Calculated properties

initially clean amorphous HfO₂ in which O is replaced by 2 F, 0.8 per square nanometre, recoil ejection of HfF from the surface, outward-normal kick to the whole HfF group incl. shared ligands, 5 Hf-O and 1 F-Hf bonds to the surface, Hf 1.08 Å below the highest atom, 1.19 nm² cell, 0 K by r2SCAN meta-GGA (remark: a learned potential made the glass) => average net atomic charge (Bader) per O atom bonded to it before the recoil is applied -1.27 e